{"formula": "Ge3P4", "sg": "P-43m", "xc": "HSE06", "ΔH_f [eV atom⁻¹]": 0.03}
{"formula": "PtNi7", "sg": "#225", "xc": "r²SCAN", "ΔH_f [eV atom⁻¹]": -0.04}
{"formula": "ZnLiNaO2", "sg": "#12", "xc": "r²SCAN", "ΔH_f [eV atom⁻¹]": -1.69}
{"formula": "HgAg2GeTe3S", "sg": "#8", "xc": "HSE06", "ΔH_f [eV atom⁻¹]": -0.21}
{"formula": "BaTeS3", "sg": "Pnma", "xc": "r²SCAN", "ΔH_f [eV atom⁻¹]": -1.07}
{"formula": "GaGdGe", "sg": "#156", "xc": "r²SCAN", "ΔH_f [eV atom⁻¹]": -0.73}
{"formula": "Be8VSi7As12P4", "sg": "#1", "xc": "r2SCANh", "ΔH_f [eV atom⁻¹]": -0.32}
{"formula": "Ga2Sr3N4", "sg": "#15", "xc": "HSE06", "ΔH_f [eV atom⁻¹]": -0.61}
{"formula": "AuCd24Hg7Te32", "sg": "#215", "xc": "r2SCAN+rVV10", "ΔH_f [eV atom⁻¹]": -0.41}
{"formula": "AlZnON", "sg": "#156", "xc": "HSE06", "ΔH_f [eV atom⁻¹]": -1.57}
{"formula": "Zr6FeY17O36", "sg": "#1", "xc": "r²SCAN", "ΔH_f [eV atom⁻¹]": -3.62}
{"formula": "SnHf3C", "sg": "#63", "xc": "PBEsol", "ΔH_f [eV atom⁻¹]": -0.70}